First-principles data

formula	symmetry	functional	nearest-neighbour bond length d(H–N) [Å]	nearest-neighbour bond length d(C–H) [Å]	nearest-neighbour bond length d(C–O) [Å]	nearest-neighbour bond length d(C–F) [Å]	C–C nearest-neighbor distance [Å]
C15H10F5NO	Cc	r2SCAN+rVV10	1.02	1.08	1.23	1.33	1.38